{"formula": "intermetallic CaYCu₃", "sg": "Cmcm", "xc": "DFT (r2SCAN)", "magnetic moment [Bohr magnetons per atom]": 0.00}
{"formula": "Tl₂SnTeSe₄", "sg": "I4/mcm", "xc": "r²SCAN+rVV10", "magnetic moment [Bohr magnetons per atom]": 0.00}
{"formula": "magnesium zirconium nitride MgZr₅N₆", "sg": "C2/m", "xc": "r²SCAN+rVV10", "magnetic moment [Bohr magnetons per atom]": 0.00}
{"formula": "lanthanum cobalt silicide LaCo₆Si₄", "sg": "P6̄m2", "xc": "DFT (r2SCAN)", "magnetic moment [Bohr magnetons per atom]": 0.00}
{"formula": "NaAlS2", "sg": "I-42d", "xc": "DFT (r2SCAN)", "magnetic moment [Bohr magnetons per atom]": 0.00}
{"formula": "MgBeTe2", "sg": "I-42d", "xc": "DFT (r2SCAN)", "magnetic moment [Bohr magnetons per atom]": 0.00}
{"formula": "AuSiP", "sg": "R3m", "xc": "r²SCAN+rVV10", "magnetic moment [Bohr magnetons per atom]": 0.00}
{"formula": "intermetallic LaZn₂Al₂", "sg": "I4/mmm", "xc": "DFT (r2SCAN)", "magnetic moment [Bohr magnetons per atom]": 0.00}
{"formula": "hafnium tin oxide HfSnO₄", "sg": "Cmmm", "xc": "PBE0", "magnetic moment [Bohr magnetons per atom]": 0.00}
{"formula": "rubidium tin telluride RbSnTe₂", "sg": "I4/mcm", "xc": "r²SCAN+rVV10", "magnetic moment [Bohr magnetons per atom]": 0.00}
{"formula": "Bi₂OTe₂", "sg": "P4/nmm", "xc": "vdW-DF-cx", "magnetic moment [Bohr magnetons per atom]": 0.00}
{"formula": "NiGeF6", "sg": "R-3", "xc": "r²SCAN+U", "magnetic moment [Bohr magnetons per atom]": 0.00}
{"formula": "calcium gallium nitride Ca₂GaN", "sg": "Cmcm", "xc": "DFT (r2SCAN)", "magnetic moment [Bohr magnetons per atom]": 0.00}
{"formula": "intermetallic Mg₆Al₇", "sg": "R3̄m", "xc": "DFT (r2SCAN)", "magnetic moment [Bohr magnetons per atom]": 0.00}
{"formula": "RbGe₃As₃", "sg": "Pnma", "xc": "hybrid DFT (HSE06)", "magnetic moment [Bohr magnetons per atom]": 0.00}
{"formula": "Na₃YSi₆O₁₅", "sg": "C2/m", "xc": "DFT (r2SCAN)", "magnetic moment [Bohr magnetons per atom]": 0.00}